The reaction [C5H7O2]* + AlMe2(OiPr) → Me* + [C5H7O2]AlMe(OiPr)* (AlMe2(OiPr) = isopropoxodimethylaluminium) at a full inhibitor layer of acetylacetone (enol) (bound by Hacac → C5H7O2* + ½ H2; 2.7 per nm²) on bare W(110) (1.48 nm² cell) was studied in rev-vdW-DF2//r2SCAN+rVV10 (remark: not checked against measurements), where its reaction energy with the products still adsorbed, referenced to the separated reactants equals -0.35 eV. The reaction O-[C3H9Si]* + MoF6 → O-MoF5* + [C3H9Si]F at a full inhibitor layer of (dimethylamino)trimethylsilane (bound by SiMe3(NMe2) + H* → SiC3H9* + C2H7N; 2.8 per nm²), less one molecule per cell, on non-crystalline SiO2 with 4.1 surface OH groups per square nanometer (surface cell area 1.45 nm²) was studied in optB88-vdW//r2SCAN+rVV10 (remark: not checked against measurements; one patch of a glass that a learned potential made; the separated products may be too high; the slab has a lower form), where its E(separated products) − E(separated reactants) equals 0.02 eV. The reaction O-H* + Hf(NMe2)4 → O-Hf(NMe2)3* + HNMe2 (Hf(NMe2)4 = tetrakis(dimethylamido)hafnium) at a full inhibitor layer of hexanethiol (bound by HexSH + OH* → C6H13S* + H2O; 4.2 per nm²) on non-crystalline HfO2 with 6.7 surface OH groups per square nanometer (surface cell area 1.19 nm²) was studied in rev-vdW-DF2//r2SCAN+rVV10 (remark: not checked against measurements; one patch of a glass that a learned potential made), where its reaction energy with the products still adsorbed, referenced to the separated reactants equals 2.27 eV and its E(separated products) − E(separated reactants) equals 0.54 eV. the reaction BH2OC(CH3)(CHC(CH3)(O))* → acac* + BH2* on Ru(10-15) (acac: acetylacetonate) was studied in rev-vdW-DF2 (remark: not checked against measurements), where its reaction energy relative to isolated adsorbed species, without coadsorbate interactions equals -0.22 eV. Within optB88-vdW//rev-vdW-DF2, scission of surface-bound CH3OH into surface-bound CH3 and OH on Ir(111) (remark: not checked against measurements) is found to have a reaction energy relative to isolated adsorbed species, without coadsorbate interactions of -0.03 eV. Within rev-vdW-DF2, the reaction MoO(C2H5)Cl3* → MoO(C2H4)Cl3* + H* on Mo(110) (remark: this method puts whole depositions too far uphill) is found to have a reaction energy relative to isolated adsorbed species, without coadsorbate interactions of -0.89 eV. the elementary step Ti(NH2)I* → TiI* + NH2* on TiN(100) with mixed N/Ti termination was studied in rev-vdW-DF2 (remark: this method puts whole depositions too far uphill), where its reaction energy relative to isolated adsorbed species, without coadsorbate interactions equals 1.90 eV. the reaction Rh(EtCp)(cod)* → Rh(cyclo[CH2CH2CHCHCH2CHCHCH])(EtCp)* + H* on Rh(211) (cod: 1,5-cyclooctadiene) was studied in RPBE//rev-vdW-DF2 (remark: this method puts whole depositions too far uphill), where its reaction energy relative to isolated adsorbed species, without coadsorbate interactions equals -0.86 eV. The reaction Ru(tmm)(CO)3 → RuC7H6O3* (in which the surface's Si-N bond parts; Ru(tmm)(CO)3 = tricarbonyl(trimethylenemethane)ruthenium) on amorphous Si3N4 with 4.3 × 10¹⁴ F/cm² and 4.3 × 10¹⁴ NH/cm² (surface cell area 1.16 nm²) was studied in r2SCAN+rVV10 (remark: not checked against measurements; its edge-sharing tetrahedra may be unusually reactive; one patch of a glass that a learned potential made; the slab has a lower form), where its reaction energy with the products still adsorbed, referenced to the separated reactants equals -0.21 eV. Within RPBE//rev-vdW-DF2, the reaction C2H6* → 2 CH3* on Ni-terminated δ-Ni2Si(100) (axes b < a < c) (remark: not checked against measurements) is found to have a reaction energy relative to isolated adsorbed species, without coadsorbate interactions of 0.56 eV. the dissociation of adsorbed SiICH2CHCH2 into adsorbed SiCH2CHCH2 and I on the Ni/Si-terminated NiSi(111) surface was studied in optB88-vdW//rev-vdW-DF2 (remark: not checked against measurements; the surface itself rearranges; a pose that displaces a surface atom is lower), where its reaction energy relative to isolated adsorbed species, without coadsorbate interactions equals -0.15 eV. Within HSE06-D3(BJ)//r2SCAN+rVV10, the reaction N-H* + RuCpEt(CO)2 → N-Ru(C5H5)(CO)2* + C2H6 (RuCpEt(CO)2 = dicarbonyl(cyclopentadienyl)(ethyl)ruthenium) on AlN(0001) with 0.75 ML NH2 + 0.25 ML NH3 on the surface Al atoms (surface cell area 1.00 nm²) (remark: not checked against measurements; the polar slab has an unscreened field) is found to have a reaction energy with the products still adsorbed, referenced to the separated reactants of 0.13 eV, an E(separated products) − E(separated reactants) of 0.47 eV and an energy required to desorb the gaseous product of 0.34 eV. Within HSE06-D3(BJ)//r2SCAN+rVV10, the reaction SiH2* → SiH* + H* (decomposition of an adsorbed fragment; the group's H moves to a surface Si atom that is two bonds from its site) bridging the two atoms of one dimer (Si and Si) on otherwise uncovered Si(001)-2×1 surface, one C atom buried just below the reacting site (2.36 nm² supercell) (remark: not checked against measurements) is found to have a reaction energy (negative = exothermic) of -0.48 eV. Within r2SCAN+rVV10, the reaction Si-N + H2 → Si-H + H-N of one molecule with one Si-N bond in a-SiOCN (11 at.% H, Si40O40N18C10H14 supercell) (one representative bond, r = 1.77 Å, attacked atom Si (neighbors O ×1, N ×2, C ×1), leaving atom N (neighbors Si ×3, angles to the bond 107°/122°)) (remark: this method missed its lab check on reaction energies; the glass is a bond-switching model; the attacked bond doesn't fully break) is found to have an energy of reaction from the separated gas molecule and glass, negative when energetically favored of 1.44 eV. Within RPBE//r2SCAN+rVV10, the reaction PhCOOH → C7H5O2* + H* (by C-H scission; PhCOOH = benzoic acid) on pristine Cu(111) (surface cell area 0.88 nm²) (remark: not checked against measurements) is found to have a reaction energy with the products still adsorbed, referenced to the separated reactants of 2.17 eV. Within r2SCAN+rVV10//rev-vdW-DF2, the carbon-depositing step CCCC* → CCC* + C* on mixed aluminum/scandium-terminated Al3Sc(111) (remark: not checked against measurements; an adsorbed atom has sunk below the surface) is found to have a reaction energy relative to isolated adsorbed species, without coadsorbate interactions of -0.66 eV. SiH2N(CH3)2* dissociation to N(CH3)2* + SiH2* on Mo5Si3(110)-Si was studied in optB88-vdW//rev-vdW-DF2 (remark: not checked against measurements), where its reaction energy relative to isolated adsorbed species, without coadsorbate interactions equals -0.20 eV. Within HSE06-D3(BJ)//r2SCAN+rVV10 with a ωB97M-V cluster correction, the etch step (*Si)2SiH2 + H(g) → (*Si)SiH3 + *Si• (H• breaking the Si-Si back bond; once the site has reacted with 1 H2) on Si(111) with a full layer of H, one on each top Si atom (1.15 nm² supercell) (remark: not checked against measurements) is found to have a ΔE_rxn (separated reactants → product) of -1.27 eV. the reaction Ni(iPr-dad)2* → Ni(CH3CH(CH3)NCHCHNC(CH3)CH3)(iPr-dad)* + H* on Al/Ni-terminated NiAl(110) (iPr-dad: 1,4-diisopropyl-1,4-diazabutadiene) was studied in RPBE//rev-vdW-DF2 (remark: this method puts whole depositions too far uphill), where its reaction energy relative to isolated adsorbed species, without coadsorbate interactions equals 0.75 eV. Within rev-vdW-DF2, the reaction Ta((CH3)3CN)(N(CH3)2)2N* → Ta((CH3)3CN)(N(CH3)2)2* + N* on N-terminated ε-TaN(10-11) (remark: this method puts whole depositions too far uphill) is found to have a reaction energy relative to isolated adsorbed species, without coadsorbate interactions of -0.24 eV. CH3NH2(a) → CH3NH(a) + H(a) on the Si-terminated (111) face of TiSi2, Strukturbericht C54 was studied in RPBE//rev-vdW-DF2 (remark: not checked against measurements), where its reaction energy relative to isolated adsorbed species, without coadsorbate interactions equals -0.21 eV. SiFN(CH3)2* ⟶ SiN(CH3)2* + F* at the Si-terminated (011) facet of PtSi (lattice constants b < a < c) was studied in rev-vdW-DF2 (remark: not checked against measurements), where its reaction energy relative to isolated adsorbed species, without coadsorbate interactions equals -0.14 eV. Within RPBE//rev-vdW-DF2, dissociation of adsorbed SiClF3 into SiF3* and Cl* on Si-terminated NbSi2(10-12) (remark: not checked against measurements) is found to have a reaction energy relative to isolated adsorbed species, without coadsorbate interactions of -0.55 eV. The reaction Mg-O + H2O → Mg-OH + H-O of one molecule with one Mg-O bond in non-crystalline MgAl2O4 (attack at Mg in 5-fold O coordination, breaking a typical 2.08 Å bond to O, which has 1 Al and 3 Mg nearest neighbors and bond angles of 89°, 109° and 128° with that bond) was studied in r2SCAN on r2SCAN+rVV10 geometries (remark: the same calculation in r2SCAN+rVV10 missed its lab check on reaction energies; a learned potential made the glass; other bonds change too; the search is unsure in glasses with a metal), where its energy of reaction from the separated gas molecule and glass, negative when energetically favored equals 0.93 eV.